Calculated properties

[rev-vdW-DF2] GeCl3 (R-3), at 1 GPa: lowest photon energy hν with α ≥ 10 μm⁻¹ = 3.331 eV, R(589 nm) = 12.18 %, index of refraction at 589 nm = 2.072, optical extinction coefficient at a wavelength of 589 nm = 0.000, index of refraction at 193 nm = 2.416, optical extinction coefficient at a wavelength of 193 nm = 0.968
[TASK] LaY₂Co₄Ga₂ (C2/m, no. 12): net magnetization = 0.58 μB/atom
[PET-OMat-S (machine-learned potential)] Ti₃RuZn₂ (I4/mmm, no. 139), ordered, space group I4/mmm, 67% unlike pairs: formation energy per atom = -0.33 eV/atom
[PBEsol] Na2LiCoH6 (P-3m1) (remark: doubtful): c-axis lattice parameter = 4.737 angstrom
[HSE12s] Cr₂Pd₃Pt₅ (Pm, no. 6), ferromagnetic order (remark: doubtful: the cell isn't fully relaxed): density of states within about 0.2 eV of the Fermi energy = 0.448 states/eV per atom, degree of spin polarisation around E_F = 34.89 %, maximum atom-resolved spin moment = 3.726 μB
[vdW-DF2] LaCoPtSi₂ (P4/nmm, no. 129): formation energy per atom = -0.73 eV/atom
[optB88-vdW] Mn2CoZn (F-43m) (remark: not the ground state): calculated bandgap = 0.00 eV
[r²SCAN] Mo₄GaGeC₂ (P-6m2, no. 187), uniaxially strained by -3% along [0001]: cell volume per atom = 13.2 A^3/atom
[LDA] PtAgF6 (R-3), +3% uniaxial strain along [1-100]: density of states within about 0.2 eV of the Fermi energy = 0.950 states/eV per atom
[PBEsol+DMFT] Hf₂TiSnTe₆S₂ (P2/m, no. 10): long-time d-shell moment in the paramagnet (maximum over sites) = 0.133 μB, maximum instantaneous local moment of a d shell = 1.479 μB, quasiparticle mass renormalization = 1.060
[r²SCAN] Ni₂Ge (P-62m, no. 189), -2% equibiaxial strain in (0001): strain perpendicular to the (0001) plane = 4.548 %
[r²SCAN] Sn₂CdTe₃ (C2/c, no. 15): cell volume per atom = 30.9 A^3/atom